First-principles data

crystal & symmetry & system & measured & functional & remark & result \\
\hline
Fr$_{2}$RhF$_{5}$ & P4/mmm, no. 123 & -2% biaxial strain in the (001) plane & - & r2SCAN meta-GGA & - & lowest zone-center optical phonon frequency (negative if imaginary) 46.05 cm⁻¹ \\
Co2FeSi & Fm-3m & +1.5% biaxial strain in the (001) plane & - & HSE06 hybrid DFT & - & lowest zone-center optical phonon frequency (negative if imaginary) 241.1 cm⁻¹ \\
Zr$_{3}$ZnC & Pm-3m, no. 221 & - & - & DFT (PBEsol) & - & lowest zone-center optical phonon frequency (negative if imaginary) 119.1 cm⁻¹ \\
chalcopyrite cadmium germanium diphosphide & - & -0.5% uniaxial strain along [001] & - & optB88-vdW & - & lowest zone-center optical phonon frequency (negative if imaginary) 59.89 cm⁻¹ \\
2H-TaSe2 & P63/mmc & +0.8% uniaxial strain along [1-100] & - & HSE06+D3(BJ) & - & lowest zone-center optical phonon frequency (negative if imaginary) 21.73 cm⁻¹ \\
Bi$_{2}$WO$_{6}$ (bismuth tungsten oxide) & Aea2, no. 41 & -2.25% uniaxial strain along [010], other dimensions held & - & r2SCAN meta-GGA & - & lowest zone-center optical phonon frequency (negative if imaginary) -50.75 cm⁻¹; ε$_{∞}$ (isotropic average) 5.738; long-wavelength index of refraction (isotropic average) 2.395 \\
BiS$_{2}$ (bismuth disulfide) & C2/m, no. 12 & - & - & r2SCAN+D3(BJ) & - & lowest zone-center optical phonon frequency (negative if imaginary) 26.73 cm⁻¹ \\
HfMn$_{3}$P$_{2}$ & I4mm, no. 107 & on the lattice of HfTi3P2 & - & r2SCAN meta-GGA & - & lowest zone-center optical phonon frequency (negative if imaginary) 106.4 cm⁻¹ \\
ScMnPb & P63/mmc & - & - & HISS & doubtful & lowest zone-center optical phonon frequency (negative if imaginary) 49.10 cm⁻¹ \\
LuInSe2 & R3m & - & - & HSE06 hybrid DFT & - & lowest zone-center optical phonon frequency (negative if imaginary) 39.11 cm⁻¹ \\
Au$_{3}$VTe$_{4}$ & P-43m, no. 215 & - & - & HISS & - & lowest zone-center optical phonon frequency (negative if imaginary) 34.52 cm⁻¹ \\
CdCu$_{2}$GeTeSe$_{3}$ & Cm, no. 8 & on the lattice of MgCu2GeTeSe3 & - & r2SCAN meta-GGA & - & lowest zone-center optical phonon frequency (negative if imaginary) 43.99 cm⁻¹ \\
Pb$_{4}$SnTe$_{5}$ & Immm, no. 71 & - & - & DFT (PBEsol) & - & lowest zone-center optical phonon frequency (negative if imaginary) 27.81 cm⁻¹ \\
MgZrIrIn & F-43m & +3% biaxial strain in the (001) plane & - & DFT (PBEsol) & - & lowest zone-center optical phonon frequency (negative if imaginary) 121.5 cm⁻¹ \\
orthorhombic perovskite potassium metaniobate & - & +1.2% biaxial strain in the (001) plane & unstrained KNbO3 (Amm2): electronic permittivity = 4.5 (single crystal, at 1060 nm, square of refractive index at 1.06 um), refractive index = 2.21 (single crystal) & r2SCAN meta-GGA & - & lowest zone-center optical phonon frequency (negative if imaginary) -163.1 cm⁻¹; ε$_{∞}$ (isotropic average) 4.902; long-wavelength index of refraction (isotropic average) 2.214 \\
AgCuIn2Te4 & I-42m & +1% biaxial strain in the (001) plane & - & DFT (PBEsol) & - & lowest zone-center optical phonon frequency (negative if imaginary) 37.20 cm⁻¹ \\